Simulation summary

## tungsten aluminum nitride (W5AlN6) (space group P3m1)
GAM results
density of states within about 0.4 eV of the Fermi level: 0.575 states/eV per atom

## titanium niobium aluminum carbide (Ti5NbAl2C4) (space group P3m1)
PBEsol results
density of states within about 0.4 eV of the Fermi level: 0.334 states/eV per atom

## iron germanide (Fe3Ge) (space group Fm-3m), (110) facet, 8.0 Å slab
PBEsol+DMFT results
largest lasting moment of a d shell in the paramagnet: 2.510 μB
largest instantaneous moment of a d shell: 2.735 μB

## FeGa (space group R-3m), Li substituting for Fe (site 1 of 3), 1 in 13
r²SCAN results
remark: doubtful
substitution energy: 0.6 eV

## CaPtZn3, (110) film, about 10 Å thick ({112} on the underlying tetragonal axes)
PBEsol results
work function: 4.1 eV

## Ti-Ru compound TiRu, thin film exposing the (110) face, about 9 Å thick, with tantalum in place of the outermost titanium
r2SCAN+rVV10 results
work function: 4.9 eV

## Rh3Sn (space group P63/mmc)
r²SCAN results
density of states within about 0.4 eV of the Fermi level: 0.812 states/eV per atom

## Hf-Fe-Pt compound HfFe4Pt (space group F-43m)
rMS-RPBEl results
density of states within about 0.4 eV of the Fermi level: 0.823 states/eV per atom
spin polarisation near the Fermi level: -28.46 %
largest spin moment on one atom: 2.129 μB

## Hf-Ir-Ga compound HfIr2Ga (space group Fmmm)
SOGGA results
density of states within about 0.4 eV of the Fermi level: 0.230 states/eV per atom

## Sn3TaS2Se6 (space group P3m1), neutral vacancy on the selenium sublattice (site 1 of 6), vs. pure elements, 48 atoms/cell
HSE06+D3(BJ) results
remark: doubtful: it includes the strain energy of another functional's geometry
defect formation energy: 1.9 eV

## CsCl-type neptunium arsenide, neutral vacancy on the neptunium sublattice, cell size N_atoms = 32
LDA results
density of states within about 0.4 eV of the Fermi level: 2.576 states/eV per atom
spin polarisation near the Fermi level: 86.74 %
net spin moment of the cell: 55.11 μB
largest spin moment on one atom: 3.362 μB

## Te2Se (space group R3m), two-dimensional crystal, 1 ML
r2SCAN+D4 results
remark: doubtful
electron affinity: 4.9 eV